Calculated properties

crystal; system; functional; remark; segregation energy from the film's middle (negative if favorable) [eV per Y]
a free-standing (001) film of 6 cation layers cut from monoclinic (P21/c) Hf0.5Zr0.5O2; Hf and Zr in alternate planes, 2×1 cell, bare, doped with 2 Y for Hf and 1 O vacancy per 53 Å² cell, dopants in the second cation layer at the face with the lower vacuum level before doping; r²SCAN+rVV10; this method missed its lab check; -0.054
unsupported (111) nanosheet comprising 6 cationic layers of m-HfO2 (P21/c); adsorbate-free, 2 Y substituted for Hf and 1 O removed per 49 Å² cell, Y one cation layer below the outermost; r²SCAN on r²SCAN+rVV10 geometries; the same calculation in r2SCAN+rVV10 missed its lab check; -0.586